Calculated properties

| crystal | symmetry | theory | density of states at the Fermi energy [per eV per atom] |
|---|---|---|---|
| hexagonal Nb<sub>2</sub>TaB<sub>6</sub> | P6/mmm, #191 | r2SCAN | 0.35 |